Calculated properties

At the MACE-MPA-0 (machine-learned potential) level, trigonal SrSnTeO6 (space group P312, no. 149) shows a cell volume per atom of 15.3 Å³/atom.